IrO2 (P42/mnm) / r²SCAN+rVV10 / lattice constant a 4.472 Å / lattice constant c 3.160 Å [lab value: a = 4.49, c = 3.14 Å (rutile)]